First-principles data

Within evGW@r2SCAN, Mg3Cd3SSe5 (P3m1, #156) is found to have a calculated band gap of 2.76 eV.

GeIrF6 (R-3, #148) was studied in hybrid DFT (HSE06), where its calculated band gap equals 0.00 eV.

SnSi8C (R3m, #160) (uniaxial strain ∥ [11-20]: -2.4%, transverse dimensions constant) was studied in hybrid DFT (HSE06), where its calculated band gap equals 0.00 eV.

rock-salt GaTe (Fm-3m) (at 6 GPa) was studied in HISS, where its calculated band gap equals 0.00 eV. As measured, GaTe (layered, C2/m) at ambient pressure has a band gap of 1.66 eV (300 K).

AgCo4Pd (F-43m, #216) was studied in DFT-PBEsol, where its calculated band gap equals 0.00 eV.

Within PBEsol+D3, HgCu2GeSeTe3 (Cm, #8) is found to have a calculated band gap of 0.00 eV.

Within hybrid DFT (HSE06), Pt5Cu (P-62m) (+5.4% shear strain between [0001] and [1-100]) is found to have a calculated band gap of 0.00 eV.

ZnBeSeTe (P3m1) was studied in hybrid DFT (HSE06), where its calculated band gap equals 2.05 eV.

AgInS2 (R-3m) (at 16 GPa) was studied in DFT-PBEsol, where its calculated band gap equals 0.00 eV. As measured, AgInS2 (orthorhombic) at ambient pressure has a band gap of 1.98 eV (bulk value).

Within DD-RSH-CAM, KC2N2I (C2/m, #12) (uniaxially strained by +2% along [010]) is found to have a calculated band gap of 7.91 eV.

Re5Fe (Cmmm) was studied in DFT (r2SCAN), where its calculated band gap equals 0.00 eV.

ilmenite nickel titanium oxide was studied in hybrid DFT (HSE06) (remark: not the ground state), where its calculated band gap equals 3.93 eV.

Within evGW@r2SCAN, PbSnS2 (Amm2) (+2% biaxial strain in the (001) plane, other dimensions held) (remark: doubtful: the k-points may have missed a band edge, or a crossing of bands) is found to have a calculated band gap of 1.22 eV. When unstrained PbSnS2 (Pnma) is measured, the optical gap is 1.05 eV.

Ga2TlAg3S6 (I-4, #82) (lattice fixed to that of Ag3TlGa2Se6) was studied in hybrid DFT (HSE06), where its calculated band gap equals 1.18 eV.

Within PBEsol+DMFT, MnNiSi (P63/mmc) (at 6 GPa) is found to have a calculated band gap of 0.00 eV.

ordered Ba1.5Ca0.5HfS4 (P-3m1, #164) was studied in M05-2X, where its calculated band gap equals 5.50 eV.

Ag4Au2PtNi (Pm, #6) (-1.5% (001) biaxial strain) was studied in DFT-PBEsol, where its calculated band gap equals 0.00 eV.

Ag6SrSi2 (P4/mmm, #123) (lattice fixed to that of CaAg6Si2) was studied in DFT (r2SCAN), where its calculated band gap equals 0.00 eV.

Within DFT (LDA), GaYN2 (P-3m1, #164) is found to have a calculated band gap of 0.22 eV.

Within DFT (LDA), C26H10F2N4S2 (P-1, #2) is found to have a calculated band gap of 0.34 eV.

Within hybrid DFT (HSE06), LiBi4Nb3O14 (C2/c) (+3% shear strain between [001] and [010]) is found to have a calculated band gap of 4.09 eV. In experiments on unstrained LiBi4Nb3O14 (C2/c), the band gap is 3.0 eV.

Within DFT-PBEsol, InCr2MoB4 (Pmmm, #47) is found to have a calculated band gap of 0.00 eV.

Within hybrid DFT (HSE06), LaZnGa3 (I-4m2) (+5.4% shear strain between [100] and [001]) is found to have a calculated band gap of 0.00 eV.

Within DFT-PBEsol, Mg2ScTaO6 (R3) is found to have a calculated band gap of 4.36 eV.